LAK on r²SCAN geometries predicts that an O atom (bonded to 3 In and 1 Ga; 2.81 Å from the defect) at an O vacancy holding two H (charge 0; as two H on metals; the missing O was bonded to 2 In and 1 Zn; nearest metals In at 2.0 Å, In at 2.4 Å, Zn at 3.2 Å, Ga at 3.3 Å and Ga at 3.6 Å) in InGaZnO₄ in the amorphous phase (remark: such values missed their lab check; a learned potential made the glass; the sign means little, as η is near 1) has a ¹⁷O quadrupole coupling constant (C_Q) of -2.26 MHz.